Simulation summary

Task: estimate the rVV10 result for black P (space group Cmce).
Answer: D(E) averaged from about 0.4 eV below to about 0.4 eV above EF 0.062 states/eV per atom

Q: What does DFT (PBEsol) give for CaEuLa2Mg2 (space group I4/mmm)?
A: The D(E) averaged from about 0.4 eV below to about 0.4 eV above EF is 1.911 states/eV per atom, the electron spin polarization in an energy window around EF is 41.85 %, the modulus of rigidity (Hill average) is 15.56 GPa, the Young's modulus (Voigt–Reuss–Hill average) is 38.97 GPa, the second-order elastic constant C11 is 56.38 GPa and the second-order elastic constant C12 is 2.44 GPa.

Q: What does hybrid DFT (HSE06) give for MgY3O (space group Pm-3m)?
A: The D(E) averaged from about 0.4 eV below to about 0.4 eV above EF is 0.450 states/eV per atom.

Task: estimate the DFT-LDA result for GeSi4Sn (space group P3m1) ([0001] axis strained uniaxially by -0.8%).
Answer: D(E) averaged from about 0.4 eV below to about 0.4 eV above EF 0.076 states/eV per atom, energy difference ΔE with respect to the unstrained lattice 0.694 meV atom⁻¹ and σ (uniaxial, tension positive) -1.280 GPa

Q: What does DFT (PBEsol) give for Au2MoTa3 (space group Amm2)?
A: The D(E) averaged from about 0.4 eV below to about 0.4 eV above EF is 0.646 states/eV per atom, the modulus of rigidity (Hill average) is 64.90 GPa, the Young's modulus (Voigt–Reuss–Hill average) is 177.2 GPa, the max. Γ phonon freq. (computed cell) is 202.1 cm^-1, the Voigt-Reuss-Hill Poisson ratio ν_VRH is 0.365 and the longitudinal sound speed in the polycrystalline material is 4.244 km/s.

Q: What does hybrid DFT (HSE06) give for A15 Nb3Te?
A: The D(E) averaged from about 0.4 eV below to about 0.4 eV above EF is 0.437 states/eV per atom.

Q: What does DFT (r2SCAN) give for CaLaPdRh (space group C2)?
A: The D(E) averaged from about 0.4 eV below to about 0.4 eV above EF is 0.349 states/eV per atom and the max. Γ phonon freq. (computed cell) is 186.8 cm^-1.

Task: estimate the r2SCAN+SOC result for CuLiTi4 (space group Cmmm).
Answer: D(E) averaged from about 0.4 eV below to about 0.4 eV above EF 0.731 states/eV per atom